Calculated properties

MnBi2S4 (space group C2/m), spins alternating (001) planes; TASK; magnetic moment per atom 0.00 μ_B/atom
orthorhombic HMnOI (space group Pmc21), -3% (010) biaxial strain; r2SCAN; magnetic moment per atom 0.00 μ_B/atom
MoMn2Al5 (space group I4/mmm); r2SCAN; magnetic moment per atom 0.63 μ_B/atom
triclinic C10H8Cl2CuI2N2 (space group P-1); PBEsol+SOC; magnetic moment per atom 0.04 μ_B/atom
trigonal VSnS3Se (space group P3m1); TM; magnetic moment per atom 0.19 μ_B/atom
trigonal V3Se4Te2 (space group P3m1), AFM stacking of FM (11-20) layers; rev-vdW-DF2; magnetic moment per atom 0.00 μ_B/atom
cubic Rb2ReCl6 (space group Fm-3m), keeping the K2ReCl6 lattice; SCAN; magnetic moment per atom 0.33 μ_B/atom
orthorhombic MnFe5Pt2 (space group Pmmm); PBEsol; magnetic moment per atom 2.13 μ_B/atom
rhombohedral FeNiF6 (space group R-3), keeping the FePdF6 lattice; MVS (remark: doubtful: the cells may be in different spin or electronic states, so their differences needn't come from the stated change); magnetic moment per atom 0.75 μ_B/atom
cubic LaMn3O4 (space group Pm-3n); r2SCAN; magnetic moment per atom 1.53 μ_B/atom
Heusler-type trimanganese silicide, +0.5% uniaxial strain parallel to [111]; LDA; magnetic moment per atom 0.36 μ_B/atom
Co2NiCu (space group P21/m), -3% uniaxial strain along [100]; HSE06 (remark: doubtful: the cells may be in different spin or electronic states, so their differences needn't come from the stated change); magnetic moment per atom 1.16 μ_B/atom
tetragonal VGeO4 (space group I41md); PBEsol; magnetic moment per atom 0.17 μ_B/atom
monoclinic AgNiI4 (space group C2), [010]–[100] shear strain: +1.5%; LDA; magnetic moment per atom 0.00 μ_B/atom
PdF2-type nickel(II) fluoride, UUDD spin arrangement; OFR2; magnetic moment per atom 0.00 μ_B/atom
orthorhombic MnCoGe; r2SCAN; magnetic moment per atom 1.32 μ_B/atom [measured: saturation moment per atom = 1.38 μB (TiNiSi type)]